We ran PET-OMAD-S (machine-learned potential) on a boron substitutional on aluminum (site 2 of 2) in Al3InSc2N6 (P-3m1, #164) (1 in 12) and found that its energy of substitution is 4.10 eV. When a fluorine substitutional on nitrogen (site 4 of 4) in W4VCN4 (P3m1, #156) (1 in 16) is calculated with PBEsol, the energy of substitution is 1.77 eV. When a chlorine substitutional on tellurium (site 1 of 4) in Mo3TiTe8 (Cm, #8) (1 in 16) is calculated with r2SCAN+SOC (remark: doubtful: it includes the strain energy of another functional's geometry), the energy of substitution is -1.58 eV. When a calcium substitutional on ruthenium in CsCl-type ruthenium monosilicide (Pm-3m, #221) (1 in 16) is calculated with PBEsol, the energy of substitution is 4.05 eV.